First-principles data

crystal  space group  functional  nearest-neighbour Tc–O distance [Å]  nearest-neighbour Ni–O distance [Å]  nearest-neighbour Ac–O distance [Å]
AcNiTcO6  P312  r²SCAN+U  1.88  2.02  2.52